Formula	System	Method	Remark	⁷¹Ga quadrupolar coupling constant C_Q [MHz]
InGaZnO4 in the amorphous phase	Ga atom (bonded to 5 O at 1.89 to 2.00 Å), undefected host, quenched structure no. 1	r2SCAN with semicore states	such values missed their lab check; a learned potential made the glass; the sign means little, as η is near 1	19.3